Computed values

Calculations on the gas-phase addition reaction of OsO4 with SiH4 giving OsO2(SiH3O)(OH) with ωB97M-V//ωB97X-D3(BJ) yield a Eckart tunneling factor at the highest transition state (100 °C) of 1.7, a Eckart tunneling factor at the highest transition state (200 °C) of 1.4, a Eckart tunneling factor at the highest transition state (300 °C) of 1.2 and a Eckart tunneling factor at the highest transition state (400 °C) of 1.2. Calculations on the vapor-phase oxidative addition (OA) step NiCl2 + H2O → NiH(OH)Cl2 with ωB97M-V//ωB97X-D3(BJ) yield a Eckart tunneling factor at the highest transition state (100 °C, triplet path) of 1.4, a Eckart tunneling factor at the highest transition state (200 °C, triplet path) of 1.2, a Eckart tunneling factor at the highest transition state (300 °C, triplet path) of 1.1 and a Eckart tunneling factor at the highest transition state (400 °C, triplet path) of 1.1. With ωB97M-V//ωB97X-D3(BJ), we obtain for the gas-phase ligand-exchange reaction SiHCl3 + Al(C2H5)3 → SiCl3CH2CH3 + AlH(C2H5)2 a Eckart tunneling factor at the highest transition state (100 °C) of 1, a Eckart tunneling factor at the highest transition state (200 °C) of 1, a Eckart tunneling factor at the highest transition state (300 °C) of 1 and a Eckart tunneling factor at the highest transition state (400 °C) of 1. With ωB97M-V//ωB97X-D3(BJ), we obtain for the gas-phase reaction HN(CH3)2 + Si(OH)3(Si(OH)3) → SiH(OH)3 + Si(OH)3(N(CH3)2) (second reactant: a molecular model of an oxygen vacancy, which is an Si-Si bond; surface modeled: silica) a Eckart tunneling factor at the highest transition state (100 °C) of 1, a Eckart tunneling factor at the highest transition state (200 °C) of 1, a Eckart tunneling factor at the highest transition state (300 °C) of 1 and a Eckart tunneling factor at the highest transition state (400 °C) of 1.